Within r²SCAN, Ti4WCo [Cmmm] is found to have a crystal density of 7.851 g cm⁻³, an average nearest-neighbor distance ⟨dNN⟩ of 2.635 Å, a unit cell dimension a of 4.364 Å, a b-axis length of 9.582 Å, a c-axis lattice parameter of 4.393 Å and an average nearest-neighbor distance at the 8-coordinate W site of 2.641 Å. KMn2S2 [I4/mmm] was studied in PBEsol+SOC, where its calculated bandgap equals 0.0 eV. tetragonal Au8Li [#139] was studied in PBEsol, where its bulk modulus equals 155 GPa. Nb3Cr2 [I4/mmm] was studied in SevenNet-l3i5 (machine-learned potential), where its elastic stiffness c44 equals 7.06 GPa and its Poisson's ratio νH in the Hill approximation equals 0.452. vacancy-ordered double perovskite cesium tellurium bromide was studied in AM05, where its calculated direct gap Eg,dir equals 2.388 eV. tetragonal UPd5Al2 [#139] (+2.25% biaxial strain in the (110) plane, other dimensions held) was studied in PBEsol, where its average nearest-neighbor distance ⟨dNN⟩ equals 2.678 Å, its shortest center-to-vertex distance in the Pd coordination polyhedron equals 2.598 Å and its first-shell Pd bond distance (max.) equals 3.208 Å. orthorhombic Mg2RhIn [#63] was studied in r²SCAN, where its electronic DOS in a window of about ±0.2 eV centered on the Fermi energy equals 0.407 states/eV per atom. Li6TaBiO8 [Fmm2] (-3% uniaxial strain along [010], other dimensions held) was studied in SCAN+rVV10, where its calculated direct gap Eg,dir equals 2.789 eV.